Ba₂Au₆InSi (space group No. 166); r2SCAN; reflectance (450 nm) 48 %; reflectance (550 nm) 58 %; reflectance (633 nm) 62 %; reflectance (650 nm) 63 %
Sc₃NiRh₂Sn₃ (space group No. 189); r2SCAN; reflectance (450 nm) 48 %; reflectance (550 nm) 47 %; reflectance (633 nm) 51 %; reflectance (650 nm) 50 %
NiAlP (space group No. 216); r2SCAN; reflectance (450 nm) 46 %; reflectance (550 nm) 41 %; reflectance (633 nm) 40 %; reflectance (650 nm) 40 %
Mg6InGa (space group P4/mmm); r2SCAN; reflectance (450 nm) 81 %; reflectance (550 nm) 80 %; reflectance (633 nm) 83 %; reflectance (650 nm) 84 %
ZrPt2Au (space group I-4m2); r2SCAN; reflectance (450 nm) 52 %; reflectance (550 nm) 52 %; reflectance (633 nm) 48 %; reflectance (650 nm) 48 %
YScAg₂ (space group No. 225); r2SCAN; reflectance (450 nm) 25 %; reflectance (550 nm) 47 %; reflectance (633 nm) 54 %; reflectance (650 nm) 57 %
CeRhSb (space group No. 62); r2SCAN; reflectance (450 nm) 43 %; reflectance (550 nm) 45 %; reflectance (633 nm) 46 %; reflectance (650 nm) 46 %
Pt5Al (space group Cmmm); r2SCAN; reflectance (450 nm) 64 %; reflectance (550 nm) 66 %; reflectance (633 nm) 66 %; reflectance (650 nm) 66 %
SrZnSi (space group P63/mmc); r2SCAN; reflectance (450 nm) 29 %; reflectance (550 nm) 48 %; reflectance (633 nm) 49 %; reflectance (650 nm) 49 %
Ni₈Ge₂Sb (space group No. 12); r2SCAN; reflectance (450 nm) 45 %; reflectance (550 nm) 52 %; reflectance (633 nm) 55 %; reflectance (650 nm) 56 %
Sc₃Al₂Ge₄ (space group No. 12); r2SCAN; reflectance (450 nm) 50 %; reflectance (550 nm) 54 %; reflectance (633 nm) 54 %; reflectance (650 nm) 54 %
La₂PdSi₃ (space group No. 191); r2SCAN; reflectance (450 nm) 45 %; reflectance (550 nm) 46 %; reflectance (633 nm) 48 %; reflectance (650 nm) 48 %
Y₂PdAl₆Si₄ (space group No. 166); r2SCAN; reflectance (450 nm) 47 %; reflectance (550 nm) 53 %; reflectance (633 nm) 52 %; reflectance (650 nm) 52 %
YPd₇P₂ (space group No. 139); r2SCAN; reflectance (450 nm) 49 %; reflectance (550 nm) 54 %; reflectance (633 nm) 54 %; reflectance (650 nm) 54 %
MnFe₆Ge (space group No. 187); r2SCAN; reflectance (450 nm) 59 %; reflectance (550 nm) 60 %; reflectance (633 nm) 57 %; reflectance (650 nm) 56 %
Pt₅CuAg₂ (space group No. 139); r2SCAN; reflectance (450 nm) 64 %; reflectance (550 nm) 69 %; reflectance (633 nm) 72 %; reflectance (650 nm) 72 %
YSc₂S₄ (space group No. 63); r2SCAN; reflectance (450 nm) 20 %; reflectance (550 nm) 16 %; reflectance (633 nm) 11 %; reflectance (650 nm) 11 %
Ag₄ZnAl₃ (space group No. 139); r2SCAN; reflectance (450 nm) 71 %; reflectance (550 nm) 75 %; reflectance (633 nm) 79 %; reflectance (650 nm) 80 %
CrSi₂ (space group No. 139); r2SCAN; reflectance (450 nm) 50 %; reflectance (550 nm) 45 %; reflectance (633 nm) 44 %; reflectance (650 nm) 44 %
Ca₂RhPtP₂ (space group No. 26); r2SCAN; reflectance (450 nm) 44 %; reflectance (550 nm) 46 %; reflectance (633 nm) 44 %; reflectance (650 nm) 45 %
LaMgCd₂ (space group No. 225); r2SCAN; reflectance (450 nm) 62 %; reflectance (550 nm) 57 %; reflectance (633 nm) 62 %; reflectance (650 nm) 64 %
Sc5NiGa2 (space group Pbam); r2SCAN; reflectance (450 nm) 45 %; reflectance (550 nm) 45 %; reflectance (633 nm) 52 %; reflectance (650 nm) 52 %
Ag₆InGa₂ (space group No. 2); r2SCAN; reflectance (450 nm) 71 %; reflectance (550 nm) 72 %; reflectance (633 nm) 73 %; reflectance (650 nm) 74 %
Sr2Pt5B4 (space group C2/m); r2SCAN; reflectance (450 nm) 46 %; reflectance (550 nm) 48 %; reflectance (633 nm) 47 %; reflectance (650 nm) 47 %
MgTiIn2 (space group P4/mmm); r2SCAN; reflectance (450 nm) 54 %; reflectance (550 nm) 55 %; reflectance (633 nm) 51 %; reflectance (650 nm) 52 %
Sc₂Mg₈Ag (space group No. 123); r2SCAN; reflectance (450 nm) 61 %; reflectance (550 nm) 59 %; reflectance (633 nm) 60 %; reflectance (650 nm) 61 %
LaCu₄Zn₂ (space group No. 139); r2SCAN; reflectance (450 nm) 55 %; reflectance (550 nm) 58 %; reflectance (633 nm) 63 %; reflectance (650 nm) 63 %
Y₂PdGa₆ (space group No. 225); r2SCAN; reflectance (450 nm) 55 %; reflectance (550 nm) 62 %; reflectance (633 nm) 59 %; reflectance (650 nm) 57 %
MgPd₅In₄ (space group No. 123); r2SCAN; reflectance (450 nm) 39 %; reflectance (550 nm) 42 %; reflectance (633 nm) 62 %; reflectance (650 nm) 70 %
Ca₂Pd₅SnGe₂ (space group No. 127); r2SCAN; reflectance (450 nm) 45 %; reflectance (550 nm) 51 %; reflectance (633 nm) 61 %; reflectance (650 nm) 61 %
NbNi₆In (space group No. 123); r2SCAN; reflectance (450 nm) 60 %; reflectance (550 nm) 60 %; reflectance (633 nm) 68 %; reflectance (650 nm) 70 %
CuAuO2 (space group P63/mmc); r2SCAN; reflectance (450 nm) 35 %; reflectance (550 nm) 32 %; reflectance (633 nm) 32 %; reflectance (650 nm) 33 %